{"formula": "gold", "case": "(111) slab, about 12 Å thick", "xc": "LDA", "average DOS within approximately ±0.2 eV of the Fermi level [states/eV per atom]": 0.305}
{"formula": "diamond-cubic Ge", "sg": "Fd-3m", "case": "As substituting for Ge, 6.25% As", "xc": "r²SCAN", "average DOS within approximately ±0.4 eV of the Fermi level [states/eV per atom]": 0.192}
{"formula": "monoclinic TiGeSi", "sg": "C2/c, No. 15", "case": "(001) face, 6.5 Å film", "xc": "r²SCAN", "electron work function [eV]": 3.97}
{"formula": "cubic ordered Sn0.625Ge0.375", "sg": "P-43m, No. 215", "case": "P atom occupying a Ge lattice site, 1 in 12", "xc": "PBE", "remark": "doubtful: it includes the strain energy of another functional's geometry", "substitution energy [eV]": 0.17}
{"formula": "monoclinic Sn2Ge2Te3S3", "sg": "P21, No. 4", "xc": "PBE0", "remark": "doubtful: it includes the strain energy of another functional's geometry", "enthalpy of mixing ΔH_mix from the P21/c end members SnGeS3 and SnGeTe3 [meV per atom]": 19.22}
{"formula": "monoclinic ordered PtGe0.5Si0.5", "sg": "Pm, No. 6", "xc": "r²SCAN", "average DOS within approximately ±0.4 eV of the Fermi level [states/eV per atom]": 0.242}
{"formula": "ZrTaMo", "sg": "Cmmm", "case": "(010) surface, 6.9 Å film", "xc": "PBE", "avg. NN distance rNN [Å]": 2.706, "height difference between the highest and lowest nuclei in the film [Å]": 4.527, "shortest interatomic contact [Å]": 2.611}
{"formula": "layered lithium niobite", "case": "F atom occupying an O lattice site, 1 in 16", "xc": "r²SCAN", "substitution energy [eV]": 1.89}